We ran r2SCAN+U on Ge$_{3}$Ni$_{2}$O$_{8}$ (R-3m) and found that its bulk elastic modulus is 132 GPa.
When LiCa$_{4}$GaAs$_{4}$ (lithium calcium gallium arsenide) (Cm) is calculated with r²SCAN, the bulk elastic modulus is 46 GPa.
We ran r²SCAN on BaS$_{8}$ (barium sulfide) (C2) and found that its bulk elastic modulus is 15 GPa.
We ran r²SCAN on Hf$_{3}$AlN (hafnium aluminum nitride) (Cmcm) and found that its bulk elastic modulus is 163 GPa. In the lab, Hf3AlN (phase not stated) shows a bulk modulus of 149 GPa (ceramic).
When Be$_{4}$SnAs$_{11}$ (beryllium tin arsenide) (C2/m) is calculated with r²SCAN, the bulk elastic modulus is 41 GPa.
When Ag2BeSnS4 (I-4) is calculated with r²SCAN, the bulk elastic modulus is 66 GPa.
We ran r²SCAN on Sr$_{2}$Ru$_{2}$O$_{7}$ (strontium ruthenium oxide) (Cmc2$_{1}$) and found that its bulk elastic modulus is 116 GPa.
We ran r²SCAN on Ca$_{8}$Cr$_{3}$O$_{24}$RhV$_{4}$ (P-1) and found that its bulk elastic modulus is 194 GPa.
When MgAgP (magnesium silver phosphide) (F-43m) is calculated with r²SCAN, the bulk elastic modulus is 75 GPa.
We ran r²SCAN on GdH$_{2}$O$_{2}$Y (Pmc2$_{1}$) and found that its bulk elastic modulus is 121 GPa.
When CdSi7P2 (I-4m2) is calculated with r2SCAN+rVV10, the bulk elastic modulus is 92 GPa.
We ran r²SCAN on CaCo$_{2}$GeO$_{6}$ (C2/m) and found that its bulk elastic modulus is 129 GPa.